Relaxed structures from a DFT study of Na on Ga's site at the threading edge (a-type) dislocation in GaN (P63mc)

They can include metastable forms and reference structures, such as a clean host or a free molecule. Learned potentials proposed many of the starting structures, and made any amorphous part.

The defect in the dipole's cell (Ga339N340Na, charge +2), relaxed in r2SCAN:
680
Lattice="27.1054 0 -0.0001 1.511 27.6512 -0.0001 0 0 10.3674" pbc="T T T"
Ga 17.968 9.789 0.002
Ga 21.074 9.755 0.002
Ga 24.169 9.839 0
Ga 14.903 9.936 0
Ga 19.514 12.512 0.01
Ga 22.582 12.542 0.005
Ga 16.489 12.675 0.005
Ga 25.591 12.758 0
Ga 13.494 12.893 0
Ga 21.038 15.211 0.027
Ga 18.046 15.388 0.012
Ga 24.019 15.448 0.018
Ga 15.072 15.658 0.007
Ga 12.075 15.865 0.002
Ga 19.641 18.041 0.042
Ga 22.413 18.101 0.009
Ga 16.726 18.411 0.02
Ga 25.324 18.48 0.02
Ga 13.698 18.608 0.007
Ga 1.262 18.689 -0.001
Ga 10.621 18.75 0.001
Ga 18.852 21.142 0.032
Ga 23.199 21.152 0.024
Ga 15.572 21.302 0.004
Ga 26.493 21.345 0
Ga 12.339 21.453 0
Ga 21.051 23.729 0.024
Ga 17.527 23.91 0.013
Ga 24.55 23.929 0.019
Ga 14.139 24.085 0.004
Ga 10.805 24.23 -0.001
Ga 19.348 26.507 0.005
Ga 22.727 26.511 0.003
Ga 15.939 26.666 0.003
Ga 26.146 26.675 0.002
Ga 12.55 26.841 0
N 2.094 7.364 1.947
N 9.89 7.415 1.949
N 5.211 7.801 1.945
N 6.779 7.811 1.946
N 17.971 9.801 1.946
N 21.075 9.765 1.945
N 24.171 9.851 1.943
N 14.903 9.953 1.946
N 11.876 10.149 1.942
N 27.209 10.057 1.939
N 3.032 10.384 1.918
N 8.942 10.424 1.919
N 5.987 10.656 1.893
N 19.516 12.532 1.943
N 22.571 12.562 1.939
N 16.501 12.7 1.946
N 25.576 12.778 1.939
N 13.509 12.921 1.945
N 1.429 13.078 1.933
N 10.532 13.143 1.935
N 4.434 13.302 1.923
N 7.524 13.321 1.924
N 21.018 15.232 1.941
N 18.049 15.417 1.944
N 24.008 15.467 1.946
N 26.958 15.797 1.938
N 12.091 15.887 1.943
N 2.877 15.999 1.934
N 9.057 16.038 1.937
N 5.965 16.076 1.934
N 22.394 18.086 1.871
N 13.698 18.626 1.949
N 1.26 18.7 1.94
N 4.371 18.805 1.94
N 7.507 18.825 1.942
N 10.628 18.761 1.944
N 23.386 21.235 1.878
N 26.554 21.353 1.947
N 2.662 21.484 1.949
N 5.894 21.551 1.949
N 19.519 1.534 1.963
N 16.19 1.586 1.964
N 22.859 1.578 1.963
N 12.82 1.74 1.962
N 26.255 1.731 1.961
N 2.563 1.91 1.963
N 9.423 1.922 1.964
N 5.997 2.086 1.97
N 17.878 4.275 1.957
N 21.164 4.262 1.957
N 24.475 4.334 1.957
N 14.582 4.368 1.958
N 0.735 4.496 1.959
N 11.241 4.533 1.96
N 4.17 4.709 1.967
N 7.818 4.726 1.968
N 19.521 7.001 1.952
N 22.734 7.025 1.951
N 16.317 7.068 1.952
N 25.958 7.143 1.95
N 13.117 7.212 1.952
N 15.089 15.69 1.951
N 19.589 18.079 1.954
N 16.716 18.439 1.958
N 25.321 18.519 1.951
N 18.779 21.11 1.983
N 15.544 21.299 1.956
N 12.336 21.447 1.954
N 9.12 21.537 1.951
N 21.028 23.66 1.996
N 17.542 23.859 1.979
N 24.564 23.935 1.977
N 14.151 24.055 1.965
N 27.953 24.087 1.958
N 4.196 24.222 1.957
N 10.815 24.207 1.96
N 7.508 24.266 1.958
N 19.351 26.464 1.975
N 22.714 26.473 1.972
N 15.949 26.626 1.967
N 26.145 26.65 1.964
N 2.444 26.816 1.961
N 12.559 26.809 1.963
N 5.832 26.966 1.963
N 9.183 26.964 1.964
Ga 25.005 20.371 2.524
Ga 17.848 0.685 2.592
Ga 21.195 0.689 2.591
Ga 14.471 0.827 2.591
Ga 24.593 0.837 2.591
Ga 0.893 1.004 2.59
Ga 11.083 1.004 2.591
Ga 4.31 1.171 2.587
Ga 7.68 1.172 2.588
Ga 16.212 3.44 2.59
Ga 19.519 3.385 2.59
Ga 22.834 3.428 2.589
Ga 12.877 3.586 2.589
Ga 26.192 3.569 2.589
Ga 2.487 3.753 2.592
Ga 9.496 3.769 2.592
Ga 5.995 3.967 2.593
Ga 17.903 6.118 2.59
Ga 21.135 6.103 2.59
Ga 14.678 6.213 2.589
Ga 24.378 6.174 2.588
Ga 0.534 6.333 2.586
Ga 11.443 6.376 2.587
Ga 3.821 6.534 2.587
Ga 8.171 6.555 2.588
Ga 19.516 8.834 2.594
Ga 16.392 8.904 2.595
Ga 22.653 8.857 2.593
Ga 25.762 8.975 2.592
Ga 13.316 9.054 2.593
Ga 1.703 9.189 2.591
Ga 10.286 9.247 2.592
Ga 4.609 9.558 2.582
Ga 7.375 9.574 2.582
Ga 17.967 11.622 2.599
Ga 21.057 11.584 2.597
Ga 24.138 11.675 2.593
Ga 14.934 11.79 2.595
Ga 27.153 11.896 2.588
Ga 11.939 11.997 2.59
Ga 3.005 12.204 2.585
Ga 8.968 12.244 2.586
Ga 5.984 12.411 2.584
Ga 19.495 14.327 2.607
Ga 22.582 14.362 2.598
Ga 16.484 14.519 2.598
Ga 25.583 14.607 2.589
Ga 13.516 14.763 2.593
Ga 1.431 14.907 2.586
Ga 10.524 14.972 2.589
Ga 4.441 15.104 2.587
Ga 7.502 15.124 2.587
Ga 21.067 17.007 2.583
Ga 18.027 17.202 2.613
Ga 23.957 17.305 2.552
Ga 15.121 17.527 2.601
Ga 26.908 17.633 2.59
Ga 12.111 17.721 2.592
Ga 2.847 17.819 2.586
Ga 5.944 17.895 2.587
Ga 9.048 17.86 2.588
Ga 16.996 20.256 2.603
Ga 13.869 20.455 2.589
Ga 28.202 20.524 2.581
Ga 4.298 20.632 2.584
Ga 10.694 20.59 2.587
Ga 7.501 20.653 2.586
Ga 22.919 22.937 2.572
Ga 19.21 22.96 2.616
Ga 15.772 23.135 2.595
Ga 26.315 23.177 2.58
Ga 2.56 23.315 2.584
Ga 12.434 23.283 2.59
Ga 5.863 23.385 2.586
Ga 9.143 23.373 2.587
Ga 21.04 25.574 2.596
Ga 17.607 25.723 2.593
Ga 24.48 25.76 2.593
Ga 14.206 25.9 2.592
Ga 27.889 25.921 2.589
Ga 4.169 26.064 2.587
Ga 7.506 26.111 2.587
Ga 10.836 26.053 2.589
Ga 19.826 19.756 2.681
Na 22.437 19.811 3.159
N 22.83 3.445 4.55
N 26.181 3.587 4.549
N 17.908 6.124 4.543
N 21.127 6.112 4.543
N 14.705 6.213 4.541
N 24.351 6.181 4.54
N 0.451 6.324 4.536
N 11.53 6.363 4.537
N 3.563 6.492 4.516
N 8.435 6.511 4.517
N 19.513 8.836 4.538
N 16.396 8.9 4.537
N 22.644 8.858 4.536
N 13.335 9.04 4.534
N 25.744 8.968 4.532
N 1.662 9.17 4.526
N 10.33 9.225 4.528
N 4.537 9.544 4.494
N 7.451 9.559 4.495
N 17.96 11.62 4.537
N 21.054 11.585 4.535
N 24.14 11.669 4.531
N 14.931 11.779 4.536
N 27.156 11.885 4.528
N 11.939 11.98 4.533
N 2.999 12.2 4.517
N 8.976 12.239 4.519
N 5.986 12.377 4.505
N 19.489 14.332 4.536
N 22.583 14.363 4.53
N 16.484 14.519 4.537
N 25.584 14.602 4.528
N 13.515 14.75 4.538
N 1.434 14.898 4.526
N 10.521 14.963 4.53
N 4.446 15.09 4.521
N 7.496 15.109 4.523
N 21.021 17.009 4.513
N 18.065 17.23 4.539
N 23.946 17.311 4.51
N 15.15 17.521 4.547
N 26.891 17.623 4.534
N 12.123 17.713 4.539
N 2.84 17.813 4.53
N 5.941 17.891 4.531
N 9.048 17.853 4.534
N 24.874 20.326 4.527
N 13.917 20.454 4.55
N 28.156 20.526 4.54
N 4.283 20.638 4.54
N 10.709 20.592 4.544
N 7.501 20.658 4.541
N 2.549 23.332 4.548
N 5.86 23.4 4.547
N 9.147 23.386 4.549
N 17.845 0.7 4.559
N 21.195 0.706 4.558
N 14.472 0.848 4.555
N 24.587 0.859 4.554
N 0.889 1.031 4.554
N 11.086 1.025 4.555
N 4.314 1.203 4.558
N 7.676 1.202 4.559
N 19.518 3.398 4.551
N 16.214 3.453 4.551
N 12.886 3.6 4.55
N 2.473 3.767 4.556
N 9.511 3.779 4.557
N 5.997 4.026 4.569
N 20.267 19.881 4.604
N 17.147 20.252 4.558
N 19.214 22.937 4.585
N 22.849 22.974 4.566
N 15.792 23.131 4.563
N 26.29 23.178 4.552
N 12.445 23.293 4.554
N 21.032 25.586 4.573
N 17.609 25.738 4.562
N 24.467 25.773 4.561
N 14.211 25.917 4.557
N 27.882 25.943 4.554
N 4.17 26.09 4.553
N 7.506 26.132 4.552
N 10.836 26.075 4.555
Ga 4.883 7.719 5.08
Ga 7.109 7.733 5.081
Ga 16.186 1.617 5.182
Ga 19.521 1.561 5.183
Ga 22.865 1.611 5.181
Ga 12.816 1.77 5.181
Ga 26.254 1.76 5.181
Ga 2.559 1.937 5.18
Ga 9.424 1.947 5.18
Ga 5.995 2.122 5.177
Ga 17.878 4.291 5.18
Ga 21.163 4.28 5.179
Ga 14.586 4.384 5.177
Ga 24.47 4.354 5.177
Ga 0.716 4.511 5.174
Ga 11.258 4.545 5.174
Ga 4.124 4.737 5.18
Ga 7.864 4.754 5.18
Ga 19.52 7.004 5.181
Ga 22.722 7.028 5.179
Ga 16.328 7.067 5.179
Ga 25.915 7.143 5.175
Ga 13.16 7.207 5.176
Ga 1.948 7.354 5.174
Ga 10.038 7.401 5.175
Ga 17.967 9.789 5.186
Ga 21.074 9.756 5.185
Ga 24.168 9.841 5.183
Ga 14.903 9.935 5.184
Ga 27.197 10.044 5.18
Ga 11.889 10.13 5.181
Ga 3.012 10.38 5.173
Ga 8.965 10.419 5.173
Ga 5.988 10.579 5.16
Ga 19.513 12.512 5.193
Ga 22.581 12.545 5.189
Ga 16.487 12.675 5.188
Ga 25.589 12.76 5.181
Ga 13.494 12.893 5.184
Ga 1.442 13.062 5.177
Ga 10.521 13.126 5.18
Ga 4.449 13.271 5.176
Ga 7.51 13.29 5.176
Ga 21.031 15.219 5.191
Ga 18.04 15.385 5.197
Ga 24.019 15.46 5.176
Ga 15.069 15.657 5.19
Ga 26.975 15.774 5.182
Ga 12.073 15.865 5.185
Ga 2.89 15.979 5.179
Ga 9.041 16.018 5.181
Ga 5.963 16.06 5.179
Ga 19.62 18.049 5.194
Ga 16.716 18.414 5.203
Ga 25.304 18.494 5.172
Ga 13.693 18.609 5.19
Ga 1.256 18.689 5.18
Ga 4.368 18.8 5.179
Ga 7.5 18.819 5.181
Ga 10.619 18.75 5.184
Ga 18.815 21.142 5.198
Ga 15.563 21.302 5.179
Ga 26.487 21.343 5.163
Ga 2.646 21.493 5.177
Ga 9.114 21.544 5.181
Ga 12.335 21.453 5.183
Ga 5.887 21.56 5.179
Ga 21.044 23.725 5.201
Ga 17.526 23.913 5.197
Ga 24.559 23.946 5.184
Ga 14.138 24.086 5.187
Ga 27.951 24.109 5.181
Ga 4.196 24.245 5.179
Ga 10.805 24.23 5.182
Ga 7.504 24.286 5.18
Ga 19.347 26.506 5.187
Ga 22.724 26.513 5.187
Ga 15.938 26.667 5.186
Ga 26.149 26.68 5.186
Ga 2.446 26.847 5.181
Ga 12.55 26.842 5.183
Ga 5.835 26.995 5.179
Ga 9.174 26.993 5.18
Ga 22.393 18.029 5.296
N 21.605 19.919 5.301
Ga 23.251 21.225 5.262
N 19.52 1.531 7.147
N 16.191 1.585 7.148
N 22.859 1.575 7.147
N 12.819 1.74 7.146
N 26.252 1.726 7.145
N 2.562 1.909 7.147
N 9.423 1.922 7.148
N 17.878 4.274 7.141
N 21.164 4.261 7.14
N 24.475 4.333 7.14
N 14.583 4.368 7.142
N 0.734 4.494 7.143
N 11.241 4.533 7.144
N 19.521 7.001 7.135
N 22.734 7.023 7.134
N 16.318 7.068 7.136
N 25.957 7.141 7.134
N 13.117 7.212 7.136
N 2.094 7.363 7.13
N 9.891 7.415 7.132
N 5.211 7.8 7.129
N 6.779 7.811 7.13
N 17.972 9.803 7.13
N 21.076 9.765 7.129
N 24.171 9.849 7.126
N 14.903 9.954 7.13
N 11.876 10.149 7.126
N 27.21 10.054 7.122
N 3.033 10.383 7.101
N 8.942 10.424 7.102
N 5.987 10.656 7.077
N 19.52 12.534 7.126
N 22.572 12.56 7.123
N 16.503 12.7 7.129
N 25.579 12.769 7.12
N 13.51 12.921 7.129
N 1.43 13.075 7.116
N 10.533 13.143 7.119
N 4.434 13.301 7.107
N 7.525 13.321 7.108
N 21.03 15.241 7.111
N 18.055 15.416 7.129
N 24.019 15.452 7.111
N 15.093 15.69 7.135
N 26.961 15.79 7.123
N 12.093 15.887 7.127
N 2.878 15.998 7.118
N 9.058 16.038 7.12
N 5.966 16.076 7.118
N 19.621 18.067 7.11
N 16.726 18.443 7.146
N 25.334 18.501 7.117
N 13.701 18.627 7.133
N 1.271 18.703 7.121
N 4.375 18.806 7.123
N 7.509 18.825 7.125
N 10.629 18.761 7.128
N 18.717 21.135 7.136
N 15.52 21.307 7.135
N 26.557 21.346 7.12
N 12.329 21.448 7.137
N 2.667 21.486 7.13
N 9.118 21.537 7.134
N 5.895 21.552 7.132
N 24.545 23.898 7.149
N 14.147 24.059 7.148
N 27.949 24.082 7.142
N 4.196 24.223 7.14
N 10.813 24.208 7.144
N 7.508 24.267 7.141
N 26.139 26.637 7.149
N 2.442 26.813 7.145
N 12.558 26.81 7.147
N 5.832 26.966 7.146
N 9.182 26.965 7.147
N 5.996 2.086 7.154
N 4.17 4.708 7.151
N 7.818 4.726 7.152
N 22.48 18.01 7.181
N 23.423 21.177 7.173
N 21.032 23.643 7.177
N 17.537 23.866 7.164
N 19.351 26.461 7.157
N 22.714 26.465 7.157
N 15.948 26.628 7.151
Ga 22.269 19.805 7.622
Ga 17.849 0.684 7.776
Ga 21.196 0.685 7.776
Ga 14.471 0.828 7.775
Ga 24.59 0.83 7.775
Ga 0.892 1.003 7.774
Ga 11.082 1.005 7.775
Ga 4.309 1.171 7.771
Ga 7.679 1.173 7.771
Ga 16.213 3.439 7.773
Ga 19.519 3.383 7.774
Ga 22.834 3.425 7.773
Ga 12.877 3.587 7.773
Ga 26.191 3.566 7.772
Ga 2.487 3.752 7.776
Ga 9.495 3.769 7.776
Ga 5.995 3.967 7.776
Ga 17.904 6.117 7.774
Ga 21.135 6.102 7.774
Ga 14.678 6.213 7.773
Ga 24.378 6.173 7.772
Ga 0.534 6.331 7.77
Ga 11.444 6.377 7.771
Ga 3.821 6.533 7.77
Ga 8.171 6.555 7.772
Ga 19.516 8.834 7.778
Ga 16.393 8.905 7.778
Ga 22.653 8.855 7.777
Ga 25.763 8.973 7.776
Ga 13.316 9.054 7.777
Ga 1.704 9.187 7.775
Ga 10.287 9.247 7.775
Ga 4.61 9.557 7.766
Ga 7.376 9.574 7.766
Ga 17.969 11.623 7.783
Ga 21.058 11.582 7.781
Ga 24.139 11.671 7.778
Ga 14.936 11.79 7.779
Ga 27.157 11.891 7.772
Ga 11.94 11.998 7.773
Ga 3.006 12.202 7.769
Ga 8.969 12.244 7.77
Ga 5.985 12.411 7.768
Ga 19.505 14.326 7.79
Ga 22.588 14.359 7.781
Ga 16.487 14.519 7.784
Ga 25.592 14.588 7.773
Ga 13.518 14.763 7.777
Ga 1.436 14.902 7.771
Ga 10.525 14.972 7.772
Ga 4.443 15.103 7.771
Ga 7.503 15.124 7.771
Ga 21.039 16.976 7.826
Ga 18.038 17.199 7.794
Ga 24.07 17.232 7.812
Ga 15.125 17.527 7.785
Ga 26.936 17.624 7.771
Ga 12.113 17.72 7.776
Ga 2.855 17.818 7.771
Ga 5.947 17.895 7.77
Ga 9.049 17.859 7.772
Ga 16.955 20.269 7.794
Ga 25.107 20.311 7.799
Ga 13.857 20.457 7.775
Ga 28.218 20.525 7.765
Ga 4.302 20.632 7.768
Ga 10.691 20.591 7.772
Ga 7.501 20.653 7.77
Ga 19.197 22.958 7.799
Ga 22.903 22.977 7.811
Ga 15.766 23.14 7.779
Ga 26.317 23.167 7.769
Ga 2.562 23.316 7.769
Ga 12.432 23.284 7.773
Ga 5.863 23.386 7.77
Ga 9.143 23.373 7.771
Ga 21.037 25.574 7.781
Ga 17.605 25.726 7.779
Ga 24.476 25.742 7.778
Ga 14.205 25.902 7.776
Ga 27.889 25.917 7.774
Ga 4.169 26.064 7.771
Ga 7.505 26.112 7.771
Ga 10.835 26.054 7.773
Ga 19.656 19.744 7.876
N 21.763 19.876 9.55
N 17.845 0.7 9.743
N 21.196 0.705 9.742
N 14.472 0.847 9.739
N 24.586 0.856 9.737
N 0.889 1.03 9.738
N 11.086 1.025 9.739
N 4.314 1.203 9.742
N 7.676 1.202 9.742
N 19.518 3.397 9.734
N 22.83 3.445 9.733
N 16.214 3.453 9.734
N 12.886 3.599 9.734
N 26.18 3.586 9.733
N 2.473 3.766 9.74
N 9.511 3.779 9.741
N 17.908 6.124 9.727
N 21.127 6.111 9.726
N 14.705 6.213 9.725
N 24.351 6.18 9.724
N 0.451 6.324 9.72
N 11.53 6.363 9.721
N 3.563 6.492 9.7
N 8.435 6.511 9.701
N 19.513 8.835 9.722
N 16.396 8.9 9.721
N 22.644 8.857 9.72
N 13.336 9.04 9.718
N 25.744 8.966 9.715
N 1.663 9.169 9.71
N 10.33 9.225 9.712
N 4.537 9.543 9.678
N 7.451 9.559 9.679
N 17.961 11.62 9.72
N 21.054 11.583 9.719
N 24.142 11.666 9.715
N 14.932 11.779 9.72
N 27.157 11.882 9.712
N 11.939 11.981 9.717
N 3.001 12.198 9.7
N 8.976 12.239 9.702
N 5.986 12.377 9.688
N 19.495 14.33 9.718
N 22.587 14.358 9.712
N 16.488 14.52 9.721
N 25.584 14.595 9.712
N 13.517 14.75 9.722
N 1.437 14.895 9.71
N 10.523 14.963 9.714
N 4.447 15.089 9.705
N 7.497 15.109 9.706
N 21.021 16.987 9.715
N 18.083 17.235 9.721
N 23.989 17.278 9.721
N 15.156 17.522 9.729
N 26.906 17.618 9.714
N 12.126 17.713 9.723
N 2.845 17.813 9.714
N 5.943 17.891 9.715
N 9.05 17.853 9.718
N 20.201 19.832 9.711
N 17.166 20.255 9.749
N 24.916 20.299 9.732
N 13.923 20.454 9.735
N 28.161 20.527 9.723
N 4.286 20.638 9.724
N 10.711 20.592 9.729
N 7.502 20.658 9.725
N 15.794 23.13 9.746
N 26.287 23.174 9.735
N 2.55 23.332 9.732
N 12.446 23.292 9.738
N 5.861 23.401 9.731
N 9.147 23.385 9.733
N 17.61 25.736 9.747
N 24.467 25.761 9.742
N 14.212 25.916 9.741
N 27.881 25.942 9.737
N 4.17 26.09 9.737
N 7.506 26.132 9.736
N 10.836 26.074 9.739
N 5.997 4.026 9.753
N 19.22 22.933 9.769
N 22.844 22.976 9.753
N 21.031 25.589 9.755
Ga 4.884 7.718 10.264
Ga 7.109 7.733 10.265
Ga 5.988 10.579 10.344
Ga 16.186 1.617 10.366
Ga 19.521 1.56 10.366
Ga 22.865 1.61 10.366
Ga 12.816 1.769 10.365
Ga 26.254 1.758 10.364
Ga 2.559 1.937 10.363
Ga 9.424 1.947 10.364
Ga 5.995 2.122 10.361
Ga 17.879 4.291 10.363
Ga 21.163 4.279 10.363
Ga 14.586 4.384 10.361
Ga 24.47 4.354 10.361
Ga 0.716 4.51 10.357
Ga 11.258 4.545 10.357
Ga 4.124 4.737 10.363
Ga 7.864 4.754 10.364
Ga 19.52 7.004 10.364
Ga 22.722 7.028 10.363
Ga 16.328 7.067 10.363
Ga 25.915 7.142 10.359
Ga 13.161 7.207 10.359
Ga 1.948 7.353 10.358
Ga 10.039 7.401 10.359
Ga 27.197 10.043 10.364
Ga 11.89 10.13 10.364
Ga 3.012 10.379 10.356
Ga 8.965 10.419 10.357
Ga 1.443 13.061 10.361
Ga 10.521 13.126 10.363
Ga 4.449 13.271 10.359
Ga 7.51 13.29 10.36
Ga 26.977 15.771 10.365
Ga 2.891 15.979 10.364
Ga 9.042 16.018 10.365
Ga 5.964 16.06 10.363
Ga 4.37 18.8 10.364
Ga 7.502 18.819 10.365
Ga 2.648 21.493 10.363
Ga 9.116 21.544 10.365
Ga 5.888 21.56 10.363
Ga 27.949 24.108 10.366
Ga 4.196 24.245 10.364
Ga 7.504 24.286 10.364
Ga 2.446 26.846 10.365
Ga 5.835 26.995 10.363
Ga 9.174 26.993 10.364
